Calculated properties

compound, case, functional, remark, Al 2p3/2 BE shift from the substrate signal [eV], initial-state contribution to the Al 2p3/2 core-level shift relative to the substrate peak [eV], final-state contribution to the Al 2p3/2 core-level shift relative to the substrate peak [eV]
clean α-Al2O3(0001) slab, "surface Al atom (bonded to 5 O; 1.5 Å below the adsorbate-free surface's top heavy atom) beside reacted SiMe3(OH) (split into C2H7OSi (on Al and O) and CH3 (on Al)), areal coverage of 0.73 per square nanometer", r²SCAN ΔSCF on r²SCAN+rVV10 geometries, "its lab check passed, but had no case like this; other products may be lower", 0.24, 0.12, 0.12